r2SCAN meta-GGA run on FeNb2S6 (space group C2/m) finished: magnetic moment = 0.3 Bohr magnetons per atom
DFT-LDA run on F1 Mn1 S5 (space group P1), sheet, layer count 2 finished: magnetic moment = 0.5 Bohr magnetons per atom
GGA-PBEsol run on Nb10FeCo (space group I4/mmm) finished: magnetic moment = 0.0 Bohr magnetons per atom
GGA-PBEsol run on Cu2 Pr1 Si2 (space group I4/mmm) finished: magnetic moment = 0.4 Bohr magnetons per atom
GGA-PBEsol run on Rh5NiAl4 (space group P4/mmm), (110) surface, 4.2 Å film finished: magnetic moment = 0.1 Bohr magnetons per atom
r2SCAN+rVV10 run on Mn3Cu4Ge2 (space group P-62m) finished: magnetic moment = 1.2 Bohr magnetons per atom
r2SCAN-L run on hexagonal UPt3 finished: magnetic moment = 0.1 Bohr magnetons per atom
GGA-PBEsol run on Tm, (001) film, ~8 Å thick, outermost Tm replaced by Y (remark: doubtful) finished: magnetic moment = 0.0 Bohr magnetons per atom
HSEsol run on VSn2S2Se4 (space group Cm), sheet, 1 layer finished: magnetic moment = 0.1 Bohr magnetons per atom
GGA-PBEsol run on Co4 Mn1 Pd1 (space group P2/m), (110) face, slab thickness = 6.6 Å finished: magnetic moment = 1.8 Bohr magnetons per atom
HSE06 hybrid DFT run on IrCo (space group I41/amd), (001) surface, 7.4 Å film finished: magnetic moment = 1.3 Bohr magnetons per atom
HISS run on Fe6Co (space group R-3m) (remark: doubtful: the cells may be in different spin or electronic states, so their differences needn't come from the stated change) finished: magnetic moment = 2.6 Bohr magnetons per atom
GGA-PBEsol run on ordered FeCo2In0.5Ga0.5 (space group P4/mmm) finished: magnetic moment = 1.3 Bohr magnetons per atom
r2SCAN+rVV10 run on Cl1 Mn1 S2 Sb1 (space group Pnma), (010) face, slab thickness = 3.8 Å (remark: not the ground state) finished: magnetic moment = 1.0 Bohr magnetons per atom
rMS-RPBEl run on Br2 Cl4 Rb2 Ru1 (space group I4/mmm) finished: magnetic moment = 0.2 Bohr magnetons per atom
GGA-PBEsol run on Al2 O1 Ti6, (0001) film, ~9 Å thick, indexed on the ordered crystal's axes, outermost Ti replaced by Zr (remark: doubtful) finished: magnetic moment = 0.2 Bohr magnetons per atom
rMS-RPBEl run on Bi1 Gd1 O2 S1 (space group Cm) finished: magnetic moment = 1.4 Bohr magnetons per atom
GGA-PBEsol run on Fe1 Ir1 La1 Si2 (space group I-4m2), (100) face, slab thickness = 8.1 Å finished: magnetic moment = 0.2 Bohr magnetons per atom
HSE06 hybrid DFT run on Co2 Ni1 Pd3 (space group P1) finished: magnetic moment = 1.0 Bohr magnetons per atom
HSEsol run on Fe2 Ni1 Pt3 (space group P4/mmm), (110) face, slab thickness = 5.7 Å (remark: doubtful: the run may have ended in a false, metastable or unconverged electronic or spin state) finished: magnetic moment = 1.5 Bohr magnetons per atom
r2SCAN meta-GGA run on Co2 Fe3 Ni1 (space group P3m1) (remark: not the ground state) finished: magnetic moment = 2.2 Bohr magnetons per atom
HSE06 hybrid DFT run on Co4 Pt5 Zn1 (space group P4/mmm) (remark: doubtful: the cells may be in different spin or electronic states, so their differences needn't come from the stated change) finished: magnetic moment = 1.0 Bohr magnetons per atom
BEEF-vdW run on oP10-CrB4, (001) face, slab thickness = 8.5 Å finished: magnetic moment = 0.1 Bohr magnetons per atom
r2SCAN meta-GGA run on Ge1 Mn4 S8 (space group F-43m), (001) face, slab thickness = 9.3 Å finished: magnetic moment = 1.2 Bohr magnetons per atom